Calculated properties

Q: What does DD-RSH-CAM give for Cr on Al's site in GaAl7N8 [Cm] (an ordered alloy, on the 4b site with 4 N neighbours at a mean 1.89 Å)?
A: The d_NN(Cr–N) at q = -2 is 2.15 Å and the displacement of Cr from the lattice site in charge state -2 is 0.10 Å.

Task: estimate the r2SCAN result for a Cr_{Al} center in monoclinic ordered Sc0.125Al0.875N [Cm] (alloy with ordered site occupancy, 2a crystallographic site with 4 adjacent nitrogen atoms, 1.91 Å away on average).
Answer: d_NN(Cr–N) at q = 0 1.95 Å, displacement of Cr from the lattice site in charge state 0 0.12 Å, d_NN(Cr–N) at q = -1 2.06 Å, displacement of Cr from the lattice site in charge state -1 0.09 Å, d_NN(Cr–N) at q = -2 2.12 Å and displacement of Cr from the lattice site in charge state -2 0.15 Å